Computed values

[PBE0-D3(BJ)//ωB97X-D3(BJ)] gas-phase electron-impact dissociative ionization e + PCl2(NiPr2) → PCl(NiPr2)⁺ + Cl + 2e (remark: not checked against measurements): 0 K thermochemical limit for the reaction = 9.90 eV
[B2GP-PLYP-D3(BJ)//ωB97X-D3(BJ)] the gas-phase dissociative ionization e⁻ + Se(NH2)(NHtBu) → Se(NH2)⁺ + NHtBu + 2 e⁻ (remark: not checked against measurements): 0 K thermochemical limit for the reaction = 10.71 eV
[B2GP-PLYP-D3(BJ)//ωB97X-D3(BJ)] gas-phase dissociative ionization e⁻ + Hf(NMe2)3(OSiH3) → Hf(NMe2)2(OSiH3) + NMe2⁺ (rearranged) + 2 e⁻ (remark: not checked against measurements): 0 K thermochemical limit for the reaction = 9.92 eV
[CCSD(T)//ωB97X-D3(BJ)] gas-phase dissociative ionization e⁻ + SiPhF2 → SiF2⁺ + Ph + 2 e⁻ (remark: not checked against measurements): 0 K thermochemical limit for the reaction = 12.94 eV
[CCSD(T)//ωB97X-D3(BJ)] electron ionization of gaseous MoCl5(NH2) with neutral loss of MoCl5 to leave NH2⁺ and 2 free electrons (remark: not checked against measurements; some of this molecule's thresholds have a large triples correction): 0 K thermochemical limit for the reaction = 12.74 eV
[r2SCAN-D4//ωB97X-D3(BJ)] Cr(CO)4(PH3)⁻ formation through loss of neutral CO in DEA to gaseous Cr(CO)5(PH3) (remark: not checked against measurements): 0 K thermochemical limit for the reaction = -0.01 eV
[CCSD(T)//ωB97X-D3(BJ)] gas-phase dissociative electron attachment e⁻ + PdCp(allyl) → PdCp⁻ (rearranged) + allyl (remark: not checked against measurements): 0 K thermochemical limit for the reaction = 1.93 eV
[B2GP-PLYP-D3(BJ)//ωB97X-D3(BJ)] the gas-phase dissociative electron attachment e⁻ + In(NH2)(NHtBu)2 → In(NH2)(NHtBu) + NHtBu⁻ (remark: not checked against measurements): 0 K thermochemical limit for the reaction = 2.10 eV
[PBE0-D3(BJ)//ωB97X-D3(BJ)] the gas-phase dissociative ionization e⁻ + MnCp(CO)(PF3) → MnCp(CO)⁺ + PF3 + 2 e⁻ (remark: not checked against measurements; a ground state's spin is unsure): 0 K thermochemical limit for the reaction = 7.07 eV
[CCSD(T)//ωB97X-D3(BJ)] gas-phase dissociative ionization e⁻ + GeMe3(OMe) → GeMe3⁺ + OCH3 + 2 e⁻ (remark: not checked against measurements): 0 K thermochemical limit for the reaction = 10.46 eV
[B2GP-PLYP-D3(BJ)//ωB97X-D3(BJ)] the gas-phase ion-pair formation e⁻ + MnCp(CO)(OH2) → MnCp(CO)⁻ + H2O⁺ + e⁻ (remark: not checked against measurements; a ground state's spin is unsure; spin-contaminated): 0 K thermochemical limit for the reaction = 12.31 eV
[ωB97M-V//ωB97X-D3(BJ)] gas-phase ion-pair formation e⁻ + Te(NMe2) → Te⁻ + NMe2⁺ (rearranged) + e⁻ (remark: not checked against measurements): 0 K thermochemical limit for the reaction = 5.68 eV
[ωB97M-V//ωB97X-D3(BJ)] gas-phase dissociative ionization e⁻ + SnMe3(NiPr2) → SnMe3 + NiPr2⁺ (rearranged) + 2 e⁻ (remark: not checked against measurements): 0 K thermochemical limit for the reaction = 7.28 eV
[ωB97M-V//ωB97X-D3(BJ)] gas-phase dissociative electron attachment e⁻ + S(NHMe)(NEtMe) → S(NEtMe)⁻ + NHMe (remark: not checked against measurements): 0 K thermochemical limit for the reaction = 1.05 eV
[r2SCAN-D4//ωB97X-D3(BJ)] gas-phase dissociative ionization e⁻ + ZrPh(OMe)3 → ZrPh(OMe)2 + OCH3⁺ (rearranged) + 2 e⁻ (remark: not checked against measurements): 0 K thermochemical limit for the reaction = 12.27 eV
[ωB97M-V//ωB97X-D3(BJ)] the gas-phase dissociative ionization e⁻ + MnCp(CO)2(CNMe) → Mn(CO)2(CNMe)⁺ + Cp + 2 e⁻, CNMe: methyl isocyanide (remark: the double hybrid and the other functionals disagree): 0 K thermochemical limit for the reaction = 9.71 eV